Q: What does GGA-PBEsol give for CdHgMg4S4Se2 (space group Pm, no. 6)?
A: The hole effective mass (harmonic mean over directions) is 0.340 m_0, the GH is 15.90 GPa, the E_VRH is 43.47 GPa, the highest zone-center phonon frequency of the computed cell is 339.2 cm-1, the formation energy referenced to the R3m phases of HgMg2S2Se and CdMg2S2Se is 0.111 meV/atom and the Hill-averaged Poisson ratio is 0.367.

Q: What does r2SCAN+D3(BJ)-ATM give for Al2PAs (space group I-42d)?
A: The hole effective mass (harmonic mean over directions) is 0.317 m_0.

Task: estimate the rVV10 result for a free-standing 2D crystal of Al3B5N5P3 (space group Cm, no. 8) (layer count 1).
Answer: hole effective mass (harmonic mean over directions) 0.336 m_0

Task: estimate the r²SCAN result for Mo2S2SeTe (space group Pm, no. 6).
Answer: hole effective mass (harmonic mean over directions) 1.065 m_0

Q: What does r²SCAN give for CaBiS2Br (space group C2/m, no. 12)?
A: The hole effective mass (harmonic mean over directions) is 2.420 m_0.

Q: What does HSE06 give for CsAgS3 (space group C2/c, no. 15)?
A: The hole effective mass (harmonic mean over directions) is 3.773 m_0.

Task: estimate the r2SCAN+rVV10 result for Sr6S5Se (space group C2/m, no. 12).
Answer: hole effective mass (harmonic mean over directions) 0.540 m_0

Task: estimate the GGA-PBEsol result for double perovskite La2NiTiO6 (remark: doubtful).
Answer: hole effective mass (harmonic mean over directions) 0.946 m_0

Q: What does GGA-PBEsol give for BeZn4S5 (space group I-4m2, no. 119)?
A: The hole effective mass (harmonic mean over directions) is 0.408 m_0, the GH is 38.65 GPa, the E_VRH is 100.2 GPa, the stiffness matrix element C11 is 141.4 GPa and the stiffness matrix element C12 is 37.59 GPa.

Task: estimate the MS0 result for a sheet of AuI (space group C2/m) (1 layer).
Answer: hole effective mass (harmonic mean over directions) 0.438 m_0

Task: estimate the GAM result for Sr4LiAg3Te4F4 (space group I-42m, no. 121).
Answer: hole effective mass (harmonic mean over directions) 0.512 m_0

Q: What does r²SCAN give for Mg2Pb3S3Se2 (space group R-3m, no. 166)?
A: The hole effective mass (harmonic mean over directions) is 0.265 m_0.